formula & symmetry & functional & heat of formation [eV atom⁻¹] \\
\hline
LaLuAsBi & R3m & PBEsol & -1.17 \\
trigonal SnSi$_5$C$_3$Ge$_3$ & P3m1 & PBEsol & 0.22 \\